{"compound": "amorphous indium gallium zinc oxide with an atomic ratio of In:Ga:Zn = 5:1:3", "system": "In atom (bonded to 5 O; 3.84 Å from the defect) at an O vacancy holding one H (charge -1; as H on metal; the missing O was bonded to 4 In; nearest metals In at 1.7 Å, In at 1.8 Å, In at 2.2 Å, In at 2.4 Å and Zn at 3.2 Å)", "method": "HSE06 on r²SCAN geometries", "remark": "such values missed their lab check, which had only other elements; a learned potential made the glass; it may ionize in a larger cell; metals trap two of the electrons, and in HSE06 such forms are almost never as stable as charge +1", "¹¹⁵In quadrupole coupling C_Q (eQV_zz/h) [MHz]": -231}
{"compound": "amorphous In-Ga mixed oxide with a molar In-to-Ga ratio of 2:1", "system": "In atom (bonded to 4 O at 2.04 to 2.08 Å), undefected host, quenched structure no. 7", "method": "r²SCAN with semicore states", "remark": "such values missed their lab check, which had only other elements; a learned potential made the glass", "¹¹⁵In quadrupole coupling C_Q (eQV_zz/h) [MHz]": -163}
{"compound": "amorphous In-Zn mixed oxide with a molar In-to-Zn ratio of 1:2", "system": "In atom (bonded to 5 O and 1 H; to 5 O without the defect; 2.00 Å from the defect) at an O vacancy holding two H (charge +2; as one H on metal and a hydroxyl; the missing O was bonded to 2 In and 1 Zn; nearest metals Zn at 1.9 Å, In at 2.0 Å, In at 2.0 Å, In at 3.2 Å and Zn at 3.9 Å)", "method": "LAK on r²SCAN geometries", "remark": "such values missed their lab check, which had only other elements; a learned potential made the glass", "¹¹⁵In quadrupole coupling C_Q (eQV_zz/h) [MHz]": 151}
{"compound": "amorphous indium gallium zinc oxide with an atomic ratio of In:Ga:Zn = 4:1:1", "system": "In atom (with a share of the trapped electrons; neighbours O at 2.06, 2.10, 2.15 and 2.35 Å; nearest metal In at 2.97 Å; 1.94 Å from the defect) at an O vacancy (charge 0; the missing O was bonded to 4 In; nearest metals In at 1.6 Å, In at 1.9 Å, In at 2.0 Å, In at 2.7 Å and In at 3.6 Å)", "method": "LAK on r²SCAN geometries", "remark": "such values missed their lab check, which had only other elements; a learned potential made the glass", "¹¹⁵In quadrupole coupling C_Q (eQV_zz/h) [MHz]": 119, "asymmetry η_Q of the quadrupole coupling tensor": 0.46}
{"compound": "amorphous indium gallium zinc oxide with an atomic ratio of In:Ga:Zn = 3:1:1", "system": "In atom (bonded to 6 O at 2.09 to 2.37 Å) (the higher in coupling of 2 such), undefected host, quenched structure no. 6", "method": "r²SCAN with semicore states", "remark": "such values missed their lab check, which had only other elements; a learned potential made the glass", "¹¹⁵In quadrupole coupling C_Q (eQV_zz/h) [MHz]": 242}
{"compound": "amorphous indium gallium zinc oxide with an atomic ratio of In:Ga:Zn = 3:2:1", "system": "In atom (bonded to 6 O; to 5 O without the defect; 2.52 Å from the defect) at interstitial H (charge +1; as a hydroxyl; nearest metals In at 2.5 Å, Zn at 2.5 Å, Zn at 2.8 Å, In at 2.9 Å and In at 3.0 Å)", "method": "LAK on r²SCAN geometries", "remark": "such values missed their lab check, which had only other elements; a learned potential made the glass", "¹¹⁵In quadrupole coupling C_Q (eQV_zz/h) [MHz]": 175}
{"compound": "amorphous In-Zn mixed oxide with a molar In-to-Zn ratio of 5:1", "system": "In atom (bonded to 5 O at 2.02 to 2.22 Å), undefected host, quenched structure no. 7", "method": "LAK on r²SCAN geometries", "remark": "such values missed their lab check, which had only other elements; a learned potential made the glass", "¹¹⁵In quadrupole coupling C_Q (eQV_zz/h) [MHz]": 250}
{"compound": "amorphous indium gallium zinc oxide with an atomic ratio of In:Ga:Zn = 3:1:2", "system": "In atom (bonded to 6 O; 2.73 Å from the defect) at interstitial H (charge +1; as a hydroxyl; nearest metals In at 2.5 Å, Ga at 2.5 Å, In at 2.6 Å, In at 2.7 Å and Zn at 2.8 Å)", "method": "LAK on r²SCAN geometries", "remark": "such values missed their lab check, which had only other elements; a learned potential made the glass", "¹¹⁵In quadrupole coupling C_Q (eQV_zz/h) [MHz]": 171}
{"compound": "amorphous In-Zn mixed oxide with a molar In-to-Zn ratio of 1:1", "system": "In atom (bonded to 6 O at 2.07 to 2.39 Å), undefected host, quenched structure no. 7", "method": "LAK on r²SCAN geometries", "remark": "such values missed their lab check, which had only other elements; a learned potential made the glass", "¹¹⁵In quadrupole coupling C_Q (eQV_zz/h) [MHz]": 170}
{"compound": "amorphous In2O3", "system": "In atom (bonded to 6 O; 3.91 Å from the defect) at an O vacancy holding one H (charge -1; as H on metal; the missing O was bonded to 3 In; nearest metals In at 1.7 Å, In at 1.9 Å, In at 2.2 Å, In at 3.3 Å and In at 3.7 Å)", "method": "r²SCAN", "remark": "such values missed their lab check, which had only other elements; a learned potential made the glass; the structure isn't a minimum in HSE06; it may ionize in a larger cell; metals trap two of the electrons, and in HSE06 such forms are almost never as stable as charge +1", "¹¹⁵In quadrupole coupling C_Q (eQV_zz/h) [MHz]": 262, "asymmetry η_Q of the quadrupole coupling tensor": 0.45}
{"compound": "amorphous indium gallium zinc oxide with an atomic ratio of In:Ga:Zn = 2:1:3", "system": "In atom (bonded to 6 O; 3.93 Å from the defect) at an O vacancy holding one H (charge +1; as H on metal; the missing O was bonded to 1 Ga and 3 Zn; nearest metals Zn at 1.8 Å, Zn at 2.0 Å, Zn at 2.3 Å, Ga at 2.9 Å and Zn at 3.4 Å)", "method": "r²SCAN", "remark": "such values missed their lab check, which had only other elements; a learned potential made the glass", "¹¹⁵In quadrupole coupling C_Q (eQV_zz/h) [MHz]": -358, "asymmetry η_Q of the quadrupole coupling tensor": 0.68}
{"compound": "amorphous In-Ga oxide (In:Ga = 3:1)", "system": "In atom (bonded to 5 O at 2.07 to 2.26 Å) (the higher in coupling of 2 such), defect-free, quenched sample 8", "method": "LAK on r²SCAN geometries", "remark": "such values missed their lab check, which had only other elements; a learned potential made the glass", "¹¹⁵In quadrupole coupling C_Q (eQV_zz/h) [MHz]": 194}
{"compound": "amorphous In-Zn oxide (In:Zn = 2:1)", "system": "In atom (bonded to 5 O at 2.04 to 2.22 Å), defect-free, quenched sample 6", "method": "r²SCAN with semicore states", "remark": "such values missed their lab check, which had only other elements; a learned potential made the glass; the sign means little, as η is near 1", "¹¹⁵In quadrupole coupling C_Q (eQV_zz/h) [MHz]": -119}
{"compound": "amorphous indium gallium zinc oxide with an atomic ratio of In:Ga:Zn = 10:1:1", "system": "In atom (bonded to 5 O; 2.87 Å from the defect) at an O vacancy holding two H (charge +2; as one H on metal and a hydroxyl; the missing O was bonded to 2 In and 1 Ga; nearest metals Ga at 1.8 Å, In at 2.0 Å, In at 2.3 Å, In at 3.2 Å and In at 3.5 Å)", "method": "HSE06 on r²SCAN geometries", "remark": "such values missed their lab check, which had only other elements; a learned potential made the glass", "¹¹⁵In quadrupole coupling C_Q (eQV_zz/h) [MHz]": -269}
{"compound": "amorphous In-Ga oxide (In:Ga = 1:2)", "system": "In atom (bonded to 6 O at 2.09 to 2.58 Å), defect-free, quenched sample 4", "method": "r²SCAN with semicore states", "remark": "such values missed their lab check, which had only other elements; a learned potential made the glass", "¹¹⁵In quadrupole coupling C_Q (eQV_zz/h) [MHz]": 320}
{"compound": "amorphous indium gallium zinc oxide with an atomic ratio of In:Ga:Zn = 2:1:2", "system": "In atom (bonded to 6 O at 2.06 to 2.27 Å), undefected host, quenched structure no. 5", "method": "LAK on r²SCAN geometries", "remark": "such values missed their lab check, which had only other elements; a learned potential made the glass", "¹¹⁵In quadrupole coupling C_Q (eQV_zz/h) [MHz]": 194}
{"compound": "amorphous indium gallium zinc oxide with an atomic ratio of In:Ga:Zn = 5:1:6", "system": "In atom (bonded to 4 O; to 6 O without the defect; 2.23 Å from the defect) at an O vacancy holding one H (charge -1; as H on metal; the missing O was bonded to 4 In; nearest metals In at 1.5 Å, In at 2.1 Å, In at 2.2 Å, In at 2.5 Å and Zn at 3.7 Å)", "method": "HSE06 on r²SCAN geometries", "remark": "such values missed their lab check, which had only other elements; a learned potential made the glass; it may ionize in a larger cell; metals trap two of the electrons, and in HSE06 such forms are almost never as stable as charge +1", "¹¹⁵In quadrupole coupling C_Q (eQV_zz/h) [MHz]": -269}
{"compound": "amorphous In-Ga mixed oxide with a molar In-to-Ga ratio of 1:5", "system": "In atom (bonded to 5 O; 3.94 Å from the defect) at an O vacancy holding two H (charge 0; as two H on metals; the missing O was bonded to 3 Ga; nearest metals Ga at 1.9 Å, Ga at 2.0 Å, Ga at 2.1 Å, Ga at 3.7 Å and Ga at 3.9 Å)", "method": "HSE06 on r²SCAN geometries", "remark": "such values missed their lab check, which had only other elements; a learned potential made the glass", "¹¹⁵In quadrupole coupling C_Q (eQV_zz/h) [MHz]": 107}
{"compound": "amorphous In-Ga mixed oxide with a molar In-to-Ga ratio of 1:1", "system": "In atom (neighbours O at 2.07, 2.07, 2.10 and 2.19 Å; H at 1.90 Å; nearest metal Ga at 3.29 Å; 1.9 Å from the defect) at an O vacancy holding two H (charge 0; as two H on metals; the missing O was bonded to 3 In and 1 Ga; nearest metals In at 1.9 Å, In at 2.1 Å, Ga at 2.4 Å, In at 2.5 Å and In at 3.9 Å)", "method": "LAK on r²SCAN geometries", "remark": "such values missed their lab check, which had only other elements; a learned potential made the glass; the sign means little, as η is near 1", "¹¹⁵In quadrupole coupling C_Q (eQV_zz/h) [MHz]": -170, "asymmetry η_Q of the quadrupole coupling tensor": 0.97}
{"compound": "amorphous In-Zn mixed oxide with a molar In-to-Zn ratio of 1:3", "system": "In atom (bonded to 5 O; 3.69 Å from the defect) (the higher in coupling of 2 such) at an O vacancy with one H 3.9 Å away (charge -1; as H on metal; the missing O was bonded to 1 In and 3 Zn; the metals nearest to the vacant site are Zn at 1.5 Å, Zn at 1.7 Å, Zn at 1.8 Å, Zn at 2.6 Å and Zn at 2.9 Å)", "method": "HSE06 on r²SCAN geometries", "remark": "such values missed their lab check, which had only other elements; a learned potential made the glass; metals trap two of the electrons, and in HSE06 such forms are almost never as stable as charge +1", "¹¹⁵In quadrupole coupling C_Q (eQV_zz/h) [MHz]": 290}
{"compound": "amorphous InGaZnO₄ generated with a cooling rate of 270 K/ps", "system": "In atom (bonded to 6 O; 2.79 Å from the defect) at an O vacancy (charge +2; the missing O was bonded to 1 In and 2 Ga; nearest metals Ga at 2.0 Å, In at 2.1 Å, In at 2.8 Å, Ga at 3.0 Å and Ga at 3.1 Å)", "method": "LAK on r²SCAN geometries", "remark": "such values missed their lab check, which had only other elements; a learned potential made the glass", "¹¹⁵In quadrupole coupling C_Q (eQV_zz/h) [MHz]": 53}
{"compound": "amorphous In-Ga-Zn oxide (In:Ga:Zn = 2:3:1)", "system": "In atom (neighbours O at 2.05, 2.07, 2.09 and 2.11 Å; nearest metal Zn at 2.83 Å; 2.69 Å from the defect) at interstitial H (charge +1; as a hydroxyl; nearest metals Ga at 2.3 Å, In at 2.6 Å, In at 2.7 Å, In at 2.9 Å and In at 2.9 Å)", "method": "LAK on r²SCAN geometries", "remark": "such values missed their lab check, which had only other elements; a learned potential made the glass", "¹¹⁵In quadrupole coupling C_Q (eQV_zz/h) [MHz]": -219, "asymmetry η_Q of the quadrupole coupling tensor": 0.55}